zinc-blende ZnS [F-43m], P on S's site, charge +3, C1 symmetry | RPBE at r²SCAN's lattice (remark: the defect has a further local mode, which wasn't calculated; the cell may be too small) | average P–S bond length (2 bonds of the defect P, 64-site supercell, single k-point): 2.194 angstrom